Simulation summary

Compound; Case; Theory; Remark; Result
amorphous InGaZnO₄; "O atom (of a hydroxyl; neighbours In at 2.23 Å (which has 5 O), In at 2.28 Å (6 O), In at 2.52 Å (6 O); H at 0.974 Å; 0.97 Å from the defect) at interstitial H (charge +1; as a hydroxyl; nearest metals In at 2.4 Å, In at 2.6 Å, Ga at 2.9 Å, In at 3.0 Å and Ga at 3.1 Å), 1 eV broadening, energies calibrated against the measured ZnO peak"; r2SCAN with a full core hole; "such values missed their lab check; a learned potential made the glass"; "O K-edge XANES onset energy at σ = 0.25 Mb 533.45 eV; intensity-weighted mean energy of the O K-edge absorption (528–548 eV) 539.01 eV; energy of the 1st of 2 peaks in the oxygen K-edge X-ray absorption spectrum 535.7 eV; E_peak (O K-edge XAS, 2nd of 2 peaks) 540.5 eV"
a-SiO₂ (4.1 OH/nm²); "reaction O-[C4H12NSi]* + Ru(EtCp)(dmpd) → O-Ru(EtCp)* + [C4H12NSi]dmpd (Ru(EtCp)(dmpd) = (2,4-dimethylpentadienyl)(ethylcyclopentadienyl)ruthenium) at a full inhibitor layer of bis(dimethylamino)dimethylsilane (bound by SiMe2(NMe2)2 + H* → SiC4H12N* + C2H7N; 2.1 per nm²), surface cell area 1.45 nm², p = 10 Pa"; transition-state theory on rev-vdW-DF2//r2SCAN+rVV10; "not checked against measurements; from a constrained structure, not a true saddle; one patch of a glass that a learned potential made; the slab has a lower form; with estimated vibrations"; base-10 logarithm of the unimolecular rate constant from the adsorbed state in s⁻¹ at 250 °C -25.6